First-principles data

Formula, Space group, Case, Theory, Mean density of states in a window of roughly ±0.2 eV centred on EF [states/eV per atom], Average vF [10⁵ m/s], Strain energy [meV atom⁻¹], Average in-plane stress (tensile positive) [GPa]
vanadium tungsten carbide VWC2, Pmm2, -1.5% biaxial strain in the (001) plane, optB88-vdW, 0.725, 2.966, 9.922, -11.16